Simulation summary

bare AlN(10-10), surface Al atom (bonded to 3 N, and to N of the adsorbate; level with the adsorbate-free surface's top heavy atom; one of 2 alike) beside adsorbed HfCp(NMe2)3 (with a ligand detached from its metal), coverage 0.59 per nm² by r2SCAN+rVV10 (remark: partly dissociated, with a bond stretched by over 18%; at best metastable, as a reacted form is lower) -> minimum Al–N bond length 1.83 Å, longest Al–N bond 1.93 Å, Al–N bond length to the adsorbate 1.91 Å